First-principles data

fluorite-type CoSi2 (Fm-3m)
functional: PBEsol
cell parameter a: 5.313 Å
volumetric mass density: 5.097 g/cm^3
mean nearest-neighbor separation: 2.301 Å
shortest interatomic distance d_min: 2.301 Å
lab value: a = 5.364 Å (cubic), density = 4.94 g/cm³ (fluorite, pycnometry)